Simulation summary

When Si3Ge (P-4m2) with B on 4.17% of the Si sites (1.5×10²¹ cm⁻³) (ordered alloy, periodic array of neutral dopants, site beside 4 Si, at the undoped r2SCAN lattice, site symmetry -42m, no spin-orbit coupling) is calculated with HSE06 on r²SCAN geometries (remark: this method missed its lab check; another form is close in energy, and other methods may prefer it), the optical effective mass of the valence-band holes is 0.374 m0 and the bare plasma frequency ωp is 2.36 eV.
When the gas-phase dissociative electron attachment e⁻ + C2F5CH=CH2 → CH2CHCF2CF2⁻ (as loosely held pieces) + F (parent molecule: 3,3,4,4,4-pentafluoro-1-butene) is calculated with r²SCAN-D4//ωB97X-D3(BJ) (remark: not checked against measurements), the thermodynamic threshold (T = 0 K) is 3.49 eV.
We ran r2SCAN on a copper interstitial defect (Cu_i) in wurtzite beryllium oxide (remark: the spin is unsure; a lower state may be missing) and found that its no. of unpaired electrons for defect charge +3 is 2, its no. of unpaired electrons for defect charge +2 is 1, its no. of unpaired electrons for defect charge +1 is 0.0, its no. of unpaired electrons for defect charge -1 is 0.0, its m_loc(Cu), q = +3, PAW-sphere projection is 0.91 μB and its m_loc(Cu), q = +2, PAW-sphere projection is 0.62 μB.
When the gas-phase addition reaction of MoO2F2 with SiH4 giving MoO(SiH3)(OH)F2 is calculated with r²SCAN-D4//ωB97X-D3(BJ) (remark: not checked against measurements), the singlet TS enthalpy relative to isolated reactants (T = 298 K) is 150.8 kJ mol⁻¹.